Within r²SCAN, calcite-type ScBO3 is found to have an isochoric specific heat at 298 K of 0.751 J/(g K).
Within r2SCAN+rVV10, tetradymite-type Sb2Te2Se (space group R-3m) is found to have a mean phonon frequency (Sb) of 92 cm-1, a mean phonon frequency (Te) of 93 cm-1 and a mean phonon frequency (Se) of 108 cm-1.
Within HSE06 + spin-orbit coupling, Ag6SbAsS6 (space group R3) is found to have a undoped Seebeck coefficient with scattering by density of states (900 K) of 456 μV/K.
Within r²SCAN, Li5ReN4 (space group Pmmn) is found to have a rms displacement along one axis at 0 K (Li) of 0.082 Å, a rms displacement along one axis at 0 K (Re) of 0.028 Å and a rms displacement along one axis at 0 K (N) of 0.056 Å.
Within r2SCAN+rVV10, BaAgAuGeSe4 (space group C2) is found to have a mean on site force constant (Ag) of 60 N/m, a mean on site force constant (Ba) of 50 N/m, a mean on site force constant (Au) of 98 N/m, a mean on site force constant (Ge) of 211 N/m and a mean on site force constant (Se) of 114 N/m.
Electrons in the conduction band of Zn2SnO4 (space group Cmmm) was studied in r2SCAN + spin-orbit coupling, where its highest power factor over relaxation time (300 K) equals 1.8 ×10¹⁰ W/(m K² s), its highest power factor over relaxation time (600 K) equals 5.1 ×10¹⁰ W/(m K² s) and its highest power factor over relaxation time (900 K) equals 9.2 ×10¹⁰ W/(m K² s).
BiAsTeSe2 (space group R3m) (evaluated at temperature T = 300 K) was studied in r2SCAN+rVV10, where its lattice thermal conductivity equals 1.4 W/(m K), its isotopically pure lattice thermal conductivity equals 1.4 W/(m K), its lattice thermal conductivity in 100 nm grains equals 1.1 W/(m K), its lattice thermal diffusivity equals 0.98 mm²/s, its isochoric heat capacity equals 1.46 MJ/(m³ K) and its heat capacity weighted anharmonic linewidth percent of frequency equals 5.7.
ScAg4 (space group I4/m) was studied in r²SCAN, where its electron phonon coupling lambda equals 0.16, its three lowest branches share of lambda equals 29 %, its superconducting temperature equals 0.00 K, its superconducting temperature anisotropic equals 0.00 K, its Sommerfeld coefficient with phonon enhancement equals 5.1 mJ/(K² mol of formula units) and its states of both spins at Fermi level equals 0.38 per eV per atom.
Within r²SCAN, Nd3Si2S8I (space group C2/c) is found to have a rms displacement along one axis at 0 K (Nd) of 0.038 Å, a rms displacement along one axis at 0 K (Si) of 0.047 Å, a rms displacement along one axis at 0 K (S) of 0.053 Å and a rms displacement along one axis at 0 K (I) of 0.047 Å.
Within HSE06 + spin-orbit coupling, Ag2HgGeTe2S2 (space group C2) is found to have a undoped conductivity over relaxation time (600 K) of 0.0021 ×10¹⁸ per Ω m s and a undoped conductivity over relaxation time (900 K) of 0.049 ×10¹⁸ per Ω m s.
Within r²SCAN, Ag2F5 (space group P-1) (at 300 K) is found to have a lattice thermal conductivity of 1.2 W/(m K), an isotopically pure lattice thermal conductivity of 1.2 W/(m K), a lattice thermal conductivity in 100 nm grains of 1.2 W/(m K), a lattice thermal diffusivity of 0.46 mm²/s, an isochoric heat capacity of 2.58 MJ/(m³ K) and a heat capacity weighted anharmonic linewidth percent of frequency of 6.1.
Within HSE06 + spin-orbit coupling, p-type transport in CsBePO4 (space group Pnma) is found to have a Seebeck coefficient at 300 K (doping 1e+18 per cm³) of 650 μV/K, a Seebeck coefficient at 300 K (doping 1e+19 per cm³) of 452 μV/K, a Seebeck coefficient at 300 K (doping 1e+20 per cm³) of 254 μV/K and a Seebeck coefficient at 300 K (doping 1e+21 per cm³) of 71 μV/K.